AuBr in P42/ncm, -0.8% biaxial strain in the (001) plane / SevenNet-0+D3(BJ) (machine-learned potential) / strain-induced change in total energy 0.413 meV per atom / ⟨σ∥⟩ (tension positive) -0.317 GPa
tetragonal ordered Ga0.5Al0.5Sb in P-4m2, (001) plane strained biaxially by -2% / PET-OMAD-S (machine-learned potential) / strain-induced change in total energy 5.604 meV per atom / ⟨σ∥⟩ (tension positive) -1.587 GPa
zinc-blende GaAs in F-43m, +1% biaxial strain in the (110) plane / PBE+D3 / strain-induced change in total energy 2.184 meV per atom / ⟨σ∥⟩ (tension positive) 1.399 GPa
monoclinic Ge2Sb2Se2Te3 in Cm, uniaxially strained by +1.5% along [100] / PET-OMat-S (machine-learned potential) / strain-induced change in total energy 0.780 meV per atom / uniaxial stress σ (positive in tension) 0.516 GPa
rock-salt vanadium monoxide, (110) plane strained biaxially by -3% / DFT (PBEsol) (remark: doubtful) / strain-induced change in total energy 9.733 meV per atom
ordered Hf0.4Zr0.2Ti0.4S2, two-dimensional (2D) nanosheet, -0.5% in-plane uniaxial strain perpendicular to the shortest lattice vector / SevenNet-l3i5 (machine-learned potential) / strain-induced change in total energy 0.187 meV per atom / uniaxial stress (tension positive) -0.327 N/m
GaTe, sheet, +1.5% uniaxial strain along a shortest lattice vector, other dimensions held / SevenNet-0 (machine-learned potential) / strain-induced change in total energy 1.306 meV per atom / uniaxial stress (tension positive) 0.720 N/m
triclinic silica in P1, +1% biaxial (001) strain at constant perpendicular cell length / DFT (PBEsol) / strain-induced change in total energy 1.148 meV per atom / ⟨σ∥⟩ (tension positive) 1.293 GPa
pyrochlore scandium pyrogermanate, (111) plane strained biaxially by +1.6% / DFT (PBEsol) / strain-induced change in total energy 6.149 meV per atom / ⟨σ∥⟩ (tension positive) 6.174 GPa
cubic cesium hexafluorosilicate in Fm-3m, uniaxially strained by -2% along [111] / PET-MAD-S 1.6 (machine-learned potential) / strain-induced change in total energy 0.510 meV per atom / uniaxial stress σ (positive in tension) -0.458 GPa
trigonal ordered In0.5Ga0.5N in P3m1, -3% [11-20] uniaxial strain, lateral dimensions fixed / DFT (PBEsol) / strain-induced change in total energy 10.04 meV per atom / uniaxial stress σ (positive in tension) -7.978 GPa
TiZr2S6, two-dimensional (2D) nanosheet, -1.2% in-plane uniaxial strain perpendicular to the shortest lattice vector / PET-OMAD-S (machine-learned potential) / strain-induced change in total energy 1.168 meV per atom / uniaxial stress (tension positive) -0.870 N/m
orthorhombic barium titanate in Amm2, uniaxially strained by -0.75% along [001] / rigid-ion Morse (force field) (remark: doubtful) / strain-induced change in total energy 0.531 meV per atom / uniaxial stress σ (positive in tension) -1.767 GPa
tetragonal ordered K0.5Na0.5AlTe2 in I422, +3% [001] uniaxial strain, lateral dimensions fixed / PET-OMAD-S (machine-learned potential) / strain-induced change in total energy 5.465 meV per atom / uniaxial stress σ (positive in tension) 1.937 GPa
aluminum nitride, +2% biaxial (0001) strain at constant perpendicular cell length / MACE-MPA-0 (machine-learned potential) / strain-induced change in total energy 12.58 meV per atom / ⟨σ∥⟩ (tension positive) 9.085 GPa
ZrO2 in P42/nmc, +3.6% biaxial strain in the (001) plane, other dimensions held / PET-OMAD-S (machine-learned potential) / strain-induced change in total energy 47.32 meV per atom / ⟨σ∥⟩ (tension positive) 17.63 GPa